{"compound": "amorphous Al2O3 with 7.2 OH per 100 Å² of surface", "system": "reaction HCOOH → O2CH* + H* (by O-H scission), cell footprint 1.11 nm², gas pressure set to 10 Pa", "method": "transition-state theory on optB88-vdW//r2SCAN+rVV10", "remark": "r2SCAN+rVV10 missed its lab check on sticking probabilities; includes a surface proton's move; one patch of a glass that a learned potential made; the slab has a lower form; with estimated vibrations", "log10[k(250 °C)/s⁻¹] for the adsorbed precursor state reacting": 10.7}
{"compound": "β-Si3N4(0001) with 6.0 OH and 6.0 NH per nm²", "system": "reaction N-H* + Ru(EtCp)(NC4H4) → N-Ru(EtCp)* + pyrrole (Ru(EtCp)(NC4H4) = (ethylcyclopentadienyl)(pyrrolyl)ruthenium), 1.50 nm² cell, gas at 10 Pa", "method": "transition-state theory on HSE06-D3(BJ)//r2SCAN+rVV10", "remark": "r2SCAN+rVV10 missed its lab check on sticking probabilities; a higher saddle may lie on the way; other bonds change too; the saddle may be that of another motion; the slab has a lower form; with estimated vibrations", "log10[k(250 °C)/s⁻¹] for the adsorbed precursor state reacting": -0.4}
{"compound": "amorphous SiO2 with 4.1 OH per 100 Å² of surface", "system": "reaction O-[C4H12NSi]* + WF6 → O-WF5* + [C4H12NSi]F at a full inhibitor layer of bis(dimethylamino)dimethylsilane (bound by SiMe2(NMe2)2 + H* → SiC4H12N* + C2H7N; 2.1 per nm²), less one molecule per cell,, cell footprint 1.45 nm², gas pressure set to 10 Pa", "method": "transition-state theory on optB88-vdW//r2SCAN+rVV10", "remark": "not checked against measurements; one patch of a glass that a learned potential made; the reference layer relaxed to a lower form; the slab has a lower form; with estimated vibrations", "log10[k(400 °C)/s⁻¹] for the adsorbed precursor state reacting": -4.5}
{"compound": "amorphous HfO2 with 6.7 OH per nm²", "system": "reaction [C4H9O3P]H* + Hf(NMe2)4 → [C4H9O3P]Hf(NMe2)3* + HNMe2 (Hf(NMe2)4 = tetrakis(dimethylamido)hafnium) at a full inhibitor layer of butylphosphonic acid (bound by BuPO3H2 + OH* → PC4H10O3* + H2O; 3.3 per nm²), less one molecule per cell,, 1.19 nm² cell, gas at 10 Pa", "method": "transition-state theory on optB88-vdW//r2SCAN+rVV10", "remark": "not checked against measurements; from a constrained structure, not a true saddle; one patch of a glass that a learned potential made; the top may be a constrained point on the way into the layer; the true top may be higher; with estimated vibrations", "log10[k(250 °C)/s⁻¹] for the adsorbed precursor state reacting": 2.9}